DFT results

crystal; symmetry; system; theory; remark; result
TaMo3S7Te; P3m1, no. 156; +4.5% shear deformation between [11-20] and [1-100]; rev-vdW-DF2; -; theoretical band gap 0.00 eV
W2MoSe3STe2; P1, no. 1; ordered P1 structure with 46% unlike-atom pairs; PET-OMat-S+D3(BJ) (machine-learned potential); -; formation energy -0.49 eV/atom
intermetallic Sr2Pt3AuGa4; P-4m2, no. 115; -1% isotropic strain within the (001) plane; MACE-MPA-0 (machine-learned potential); -; volume 20.7 Å³/atom
CuAgAl2S3Te; P1, no. 1; ordered P1 structure with 67% unlike-atom pairs; r²SCAN; -; volume 21.7 Å³/atom
ZrMoWO8 (zirconium molybdenum tungsten oxide); Cm, no. 8; external pressure of 12 GPa; revTPSS; -; theoretical band gap 3.04 eV
intermetallic HfPd8; I4/mmm, no. 139; +3% axial strain in the [001] direction; PET-OMat-S (machine-learned potential); -; volume 15.8 Å³/atom
U3Fe2NiAl3; P-62m; -; LDA; -; net magnetic moment 0.29 μB/atom
Mg2SnSiN4; I-4, no. 82; -4.5% isotropic strain within the (001) plane; HSE06; -; theoretical smallest direct gap 3.827 eV
KCuIn2Se4 (potassium copper indium selenide); I-42m, no. 121; -; MACE-MPA-0 (machine-learned potential); without LO-TO splitting; highest zone-center phonon frequency 183 cm-1
C4Cl6Ge2O4Ru; P21/c; at 1 GPa; rVV10; -; mean electron effective mass 3.55 m_e
YAgSi (yttrium silver silicide); P6_3/mmc, no. 194; -; HSE06; -; volume 20.7 Å³/atom
In2NBi; P4/nmm, no. 129; -; SevenNet-l3i5 (machine-learned potential); -; formation energy 0.31 eV/atom
C6HBr2N3O6; C2, no. 5; external pressure of 1.5 GPa; GW (G0W0@r2SCAN); -; theoretical band gap 4.82 eV
intermetallic Ru5Mo3; P4/mmm, no. 123; lattice fixed to that of W5Mo3; r²SCAN; -; bulk modulus 177 GPa
SrCaMg2Zn2Ge4; C222; -1% uniaxial strain along [001]; r²SCAN; doubtful; density of states within about 0.2 eV of the Fermi level 0.259 states/eV per atom
Li2HgSiS3Se; P1, no. 1; -; PBEsol; -; energy relative to the Cm order with 67% unlike pairs 0.931 meV/atom